Calculated properties

According to DFT-PBEsol, SnGe (F-43m) (remark: doubtful) has a density of states N(E) averaged over approximately E_F ± 0.2 eV of 0.044 states/eV per atom.